Within PBEsol, Mg3Hg4S5Se2 (R3m) is found to have a G_VRH of 15.57 GPa, a Hill-averaged Young's modulus of 42.73 GPa, a stiffness matrix element C11 of 79.59 GPa, a stiffness matrix element C12 of 49.51 GPa and a stiffness matrix element C13 of 39.63 GPa.
Within HSE06+D3(BJ), Pt2Te3S (P-3m1) is found to have a G_VRH of 46.28 GPa, a Hill-averaged Young's modulus of 115.4 GPa, a stiffness matrix element C11 of 197.5 GPa, a stiffness matrix element C12 of 62.18 GPa, a stiffness matrix element C13 of 49.97 GPa and a stiffness matrix element C33 of 67.41 GPa.
GaAl2P3 (C222) was studied in r²SCAN, where its G_VRH equals 53.85 GPa, its Hill-averaged Young's modulus equals 134.7 GPa, its VRH Poisson's ratio equals 0.251, its empirically estimated Vickers hardness equals 8.131 GPa and its polycrystalline longitudinal elastic wave velocity v_l equals 7.424 km/s.
TaMoRh6 (P-6m2) was studied in SevenNet-0 (machine-learned potential), where its G_VRH equals 57.35 GPa, its Hill-averaged Young's modulus equals 159.7 GPa, its stiffness matrix element C11 equals 320.1 GPa, its stiffness matrix element C12 equals 204.3 GPa, its stiffness matrix element C13 equals 204.3 GPa and its stiffness matrix element C33 equals 364.1 GPa.
Ca3SeO6 (R-3) was studied in PET-OMat-S+D3(BJ) (machine-learned potential), where its G_VRH equals 57.74 GPa, its Hill-averaged Young's modulus equals 149.0 GPa, its stiffness matrix element C11 equals 221.2 GPa, its stiffness matrix element C12 equals 84.47 GPa, its stiffness matrix element C13 equals 61.81 GPa and its stiffness matrix element C33 equals 207.8 GPa.
Within MACE-MPA-0 (machine-learned potential), Y2PtZn (P4/mmm) is found to have a G_VRH of 35.11 GPa, a Hill-averaged Young's modulus of 91.68 GPa, a stiffness matrix element C11 of 124.6 GPa, a stiffness matrix element C12 of 60.77 GPa, a stiffness matrix element C13 of 57.48 GPa and a stiffness matrix element C33 of 108.3 GPa.
Within PET-MAD-S 1.6+D3(BJ) (machine-learned potential), Mg3HgO4 (Imm2) is found to have a G_VRH of 27.00 GPa, a Hill-averaged Young's modulus of 75.47 GPa, a VRH Poisson's ratio of 0.398, a polycrystalline longitudinal elastic wave velocity v_l of 5.309 km/s, a polycrystalline transverse sound velocity of 2.189 km/s and a θ_D^el of 318.3 K.
Within PBEsol, Ga2AlN2P (Imm2) is found to have a G_VRH of 78.85 GPa, a Hill-averaged Young's modulus of 199.0 GPa, a VRH Poisson's ratio of 0.262, an empirically estimated Vickers hardness of 11.91 GPa, a polycrystalline longitudinal elastic wave velocity v_l of 7.319 km/s and a polycrystalline transverse sound velocity of 4.158 km/s.